* Zr2PbAsTe2 (P-4m2): HSE06+D3(BJ) (remark: without LO-TO splitting) highest optical phonon frequency at Γ 228 cm-1
* Al2 La1 Si2 (I4/mmm): PET-MAD-S 1.6 (machine-learned potential) (remark: without LO-TO splitting) highest optical phonon frequency at Γ 343 cm-1